Formula  Symmetry  System  Method  Calculated smallest direct gap [eV]
PbFI  P4/nmm  -  LDA  1.631
InGaSeTe  P3m1  two-dimensional crystal, thickness of 3 layers  LDA  0.917